crystal & space group & system & theory & remark & result \\
\hline
β-Ga2O3 & C2/m & interstitial C, net spin 0 μB at charge 0 and 1 μB at charge -1, in a metastable form at charge 0 & DFT (r2SCAN) & a lower electronic state was found; one vibration describes it poorly; the host also self-traps holes; such barriers missed their lab check, and real ones can be far lower & classical hole capture barrier at charge -1 from the configuration coordinate diagram 0.68 eV \\
layered hexagonal (held flat) GaN with B on 8.33% of the cation sites & - & clamped to the wurtzite phase's (0001) plane at +3% biaxial strain, one quasi-random Ga44B4N48 cell & DFT (LDA) & not checked against measurements & ΔE vs. wurtzite film 392.3 meV per formula unit \\
Cu2O(100) with 5.6 bridging OH per nm² (a model of copper's native oxide), carrying the product of O-H* + RuO4 → O-RuO3(OH)* & - & reaction RuO3(OH)* + H2 → RuHO3* + H2O, 1.43 nm² cell & HSE06-D3(BJ)//r²SCAN+rVV10 & not checked against measurements; a higher saddle may lie on the way; a lower path may exist; a spin crossing wasn't calculated; its electronic state is in doubt; the precursor's own reaction is doubtful & energy barrier with respect to the adsorbed state 1.48 eV; E$_{TS}$ relative to the separated reactants 1.37 eV \\
gas-phase silylation Ru(C2H5)Cp(CO)2 + SiHCl3 → Ru(SiCl3)Cp(CO)2 + C2H6 & - & - & ωB97X-D3(BJ) & - & d(Ru–Si) of the new bond in the first product 2.30 Å; Mayer bond order of the first product's new ruthenium–silicon bond 0.94; Hirshfeld stockholder charge on the first product's ruthenium atom 0.25 e; new H–C bond length in the second product 1.10 Å; Mayer bond order of the new H-C bond in the second product 0.98 \\
an extra Ca atom in amorphous Al2O3 & - & charge +2, Fermi level at mid-gap, mean over cells' lowest sites & HSE06 on r²SCAN geometries & not checked against measurements; a learned potential made the glass; the glass settled further in some cells & incorporation energy relative to an isolated Ca atom -5.43 eV \\
non-crystalline InGaZnO$_{4}$ & - & Zn atom (neighbours O at 1.92, 1.99, 2.25 and 2.37 Å; H at 1.72 Å; nearest metal Ga at 3.03 Å; 1.72 Å from the defect) at an O vacancy holding one H (charge +1; as H on metal; the missing O was bonded to 3 In and 1 Zn; nearest metals Zn at 2.1 Å, In at 2.1 Å, In at 2.6 Å, In at 2.8 Å and Ga at 3.0 Å) & HSE06 ΔSCF on r²SCAN geometries & not checked against measurements; a learned potential made the glass; the structure isn't a minimum in HSE06; without the cell's charged background, about 0.2 eV higher per unit of positive charge & XPS chemical shift ΔE$_{b}$ of the Zn 2p level relative to its mean in the defect-free film 0.22 eV \\
gaseous BFI2 & - & name: fluorodiiodoborane & r²SCAN-D4//ωB97X-D3(BJ) & not checked against measurements & IE_ad (rearranged cation structure) 9.37 eV; adiabatic EA 1.07 eV; anion VDE 2.17 eV \\
trimethylchlorosilane (TMCS) on a bare (110)-oriented In$_{0.5}$Ga$_{0.5}$As substrate & - & coverage 0.69 per nm², intact & r²SCAN+rVV10 & this method missed its lab check; the alloy is an ordered stand-in & E$_{ads}$ (negative for stable adsorption) -0.67 eV \\
aqueous cleavage of the Si-N bond of Si(NH2)3-N(SiH3)2 (a cluster model of silicon nitride) by water (helped by NH4⁺) & - & 3 further explicit waters, etchant at 1 mol/L, an alternative to the lowest path found, associative path & ωB97M-V/C-PCM//B3LYP-D4 & this method missed its lab check; ωB97M-V's Si-N barriers are far below those from measured etch rates & Gibbs free energy of activation ΔG‡ at 25 °C for the greatest climb from the reactants or any previously reached minimum 97.8 kJ/mol \\
the gas-phase reaction SnMe4 + H2S → SnMe3(SH) + CH4 & - & - & ωB97M-V//PBE0-D3(BJ) & not checked against measurements & reaction enthalpy ΔH$_{r}$ at T = 298 K -88.0 kJ/mol; reaction Gibbs energy, Δ$_{r}$G, at T = 298 K and p = 1 bar -90 kJ/mol; reaction Gibbs energy, Δ$_{r}$G, at T = 500 K and p = 1 bar -92 kJ/mol; reaction Gibbs energy, Δ$_{r}$G, at T = 700 K and p = 1 bar -93 kJ/mol \\
gas-phase reaction Si(CH3)3(N(CH3)2) + Si(NH2)(OSiH3)3 → Si(CH3)3(NHSi(OSiH3)3) + HN(CH3)2 & - & second reactant: a molecular model of an amino group on oxide; surface modeled: silicon oxynitride & transition-state theory with Eckart tunneling on ωB97M-V//ωB97X-D3(BJ) & not checked against measurements & base-10 logarithm of the high-pressure-limit probability of reaction per collision at 100 °C -22.5; base-10 logarithm of the high-pressure-limit probability of reaction per collision at 200 °C -19.5; base-10 logarithm of the high-pressure-limit probability of reaction per collision at 300 °C -17.6; base-10 logarithm of the high-pressure-limit probability of reaction per collision at 400 °C -16.2 \\
α-cristobalite SiO$_{2}$(101) surface with 4.9 single silanol groups per nm² & - & O atom (in Cl3H3HfO4Ta; bonded to Ta and Hf; accepting an H bond from O) of the adsorbed product of the step Ta-O-H* + HfCl4 → Ta-O-HfCl3* + HCl (earlier: TaCl5 binds at O-H and loses Cl as HCl, then H2O replaces the grafted group's Cl with OH, releasing HCl (four times)), coverage 0.61 per nm² & r²SCAN ΔSCF on r²SCAN+rVV10 geometries & its lab check passed, but had no case like this; the product may have lower forms & O 1s XPS binding energy referred to the vacuum level of the surface before adsorption and calibrated to a single measured peak 536.43 eV; ΔE$_{B}$(O 1s) relative to the substrate line -1.55 eV; initial-state contribution to the O 1s core-level shift relative to the substrate peak -0.35 eV; final-state contribution to the O 1s core-level shift relative to the substrate peak -1.20 eV \\